MACE-MPA-0 (machine-learned potential) gives trigonal hafnium chromium carbide (HfCrC) (P3m1) a ΔE<sub>f</sub> of -0.3 eV/atom.
SevenNet-0 (machine-learned potential) predicts that Ti3Zn2Al (P4/mmm) has a ΔE<sub>f</sub> of -0.3 eV/atom.
SevenNet-l3i5 (machine-learned potential) gives tetragonal Mg-Hf-Pd compound MgHfPd (P4/nmm) a ΔE<sub>f</sub> of -0.5 eV/atom.
DFT (PBEsol) gives rhombohedral Ba-Bi compound Ba<sub>3</sub>Bi<sub>2</sub> (R-3) a ΔE<sub>f</sub> of -1.0 eV/atom.
DFT (r2SCAN) gives Sc2RuNi (Fm-3m) a ΔE<sub>f</sub> of -0.6 eV/atom.
mBEEF predicts that cubic Mn-Ru-Ni-Al compound MnRuNiAl (F-43m) has a ΔE<sub>f</sub> of -0.5 eV/atom.
DFT (PBEsol) predicts that tetragonal cadmium lead zinc selenide (Cd<sub>2</sub>PbZnSe<sub>4</sub>) (I-42m) has a ΔE<sub>f</sub> of -0.5 eV/atom.
DFT (PBEsol) predicts that tetragonal magnesium indium telluride (MgIn<sub>2</sub>Te<sub>4</sub>) (P-42m) has a ΔE<sub>f</sub> of -0.4 eV/atom.
DFT (LDA) gives trigonal zirconium telluride (Zr<sub>2</sub>Te) (P-3m1) a ΔE<sub>f</sub> of -0.5 eV/atom.
hybrid DFT (HSE06) predicts that Sr3CaSn2O8 (Pm) has a ΔE<sub>f</sub> of -2.4 eV/atom.
SCAN+rVV10 gives WPtCu (P4/nmm) (remark: doubtful: it includes the strain energy of another functional's geometry) a ΔE<sub>f</sub> of -0.2 eV/atom.
DFT (PBEsol) predicts that Ba4N2HI (R-3m) has a ΔE<sub>f</sub> of -0.9 eV/atom.
DFT (PBEsol) gives monoclinic copper platinum germanide (CuPt<sub>7</sub>Ge<sub>2</sub>) (Cm) a ΔE<sub>f</sub> of -0.2 eV/atom.
LAK predicts that tetragonal Cd<sub>4</sub>S<sub>2</sub>TeSe (I-4m2) has a ΔE<sub>f</sub> of -0.6 eV/atom.
DFT (LDA) predicts that orthorhombic Zr-Rh-Pd-Ag compound ZrRhPdAg (Pmmm) (remark: doubtful: it includes the strain energy of another functional's geometry) has a ΔE<sub>f</sub> of -0.6 eV/atom.
TPSS gives rhombohedral cadmium mercury selenide (CdHgSe<sub>2</sub>) (R3m) (remark: doubtful: it includes the strain energy of another functional's geometry) a ΔE<sub>f</sub> of -0.2 eV/atom.
DFT (r2SCAN) gives rhombohedral NaB<sub>2</sub>NbO<sub>6</sub> (R-3) a ΔE<sub>f</sub> of -2.6 eV/atom.
AM05+SOC predicts that monoclinic MgCdSi<sub>2</sub>Sb<sub>2</sub>As<sub>2</sub> (C2) (remark: doubtful: it includes the strain energy of another functional's geometry) has a ΔE<sub>f</sub> of -0.1 eV/atom.
SevenNet-0 (machine-learned potential) predicts that trigonal cobalt cadmium germanide (Co<sub>2</sub>Cd<sub>2</sub>Ge) (P-3m1) has a ΔE<sub>f</sub> of 0.1 eV/atom.
hybrid DFT (HSE06) gives monoclinic ZnHg<sub>3</sub>Se<sub>2</sub>STe (Pm) a ΔE<sub>f</sub> of -0.4 eV/atom.
hybrid DFT (HSE06) gives YRh2Sn (I4/mmm) a ΔE<sub>f</sub> of -1.0 eV/atom.
rev-vdW-DF2 predicts that InSBr (P3m1) has a ΔE<sub>f</sub> of -0.9 eV/atom.
MACE-MPA-0 (machine-learned potential) predicts that cubic chromium copper selenide (CrCu<sub>3</sub>Se<sub>4</sub>) (P-43m) has a ΔE<sub>f</sub> of -0.3 eV/atom.
DFT (r2SCAN) gives HfTi3Se8 (P1) a ΔE<sub>f</sub> of -1.2 eV/atom.
DFT (PBEsol) predicts that trigonal scandium gallium nitride (ScGa<sub>5</sub>N<sub>6</sub>) (P3m1) has a ΔE<sub>f</sub> of -0.7 eV/atom.
DFT (LDA) predicts that tetragonal Ta-Nb-Au compound TaNbAu<sub>2</sub> (P4/mmm) has a ΔE<sub>f</sub> of -0.1 eV/atom.
DFT (r2SCAN) predicts that YLuPSbO8 (I-4m2) has a ΔE<sub>f</sub> of -2.8 eV/atom.
SevenNet-l3i5 (machine-learned potential) gives tetragonal cobalt gallium germanide (Co<sub>4</sub>Ga<sub>3</sub>Ge) (P4/mmm) a ΔE<sub>f</sub> of -0.3 eV/atom.
DFT (PBEsol) gives tetragonal magnesium zinc selenide (MgZn<sub>3</sub>Se<sub>4</sub>) (P-4m2) a ΔE<sub>f</sub> of -0.8 eV/atom.
SevenNet-0 (machine-learned potential) gives triclinic Cu<sub>2</sub>Al<sub>2</sub>S<sub>2</sub>TeSe (P1) a ΔE<sub>f</sub> of -0.6 eV/atom.
r²SCAN+D3(BJ) gives orthorhombic yttrium zirconium oxide (Y<sub>2</sub>ZrO<sub>5</sub>) (Cmcm) (remark: doubtful: it includes the strain energy of another functional's geometry) a ΔE<sub>f</sub> of -3.8 eV/atom.
DFT (PBEsol) gives trigonal magnesium lanthanum arsenide (Mg<sub>2</sub>LaAs<sub>2</sub>) (P-3m1) a ΔE<sub>f</sub> of -0.9 eV/atom.